(110) ordered Mg₀.₈Zn₀.₂Cu surface (P4/mmm, No. 123), film thickness 6.5 Å; HSE06; computed Eg: 0.0 eV
ZnAl₃ (C2/m, No. 12); PBEsol (remark: without LO-TO splitting); highest optical phonon frequency at Γ: 295 cm-1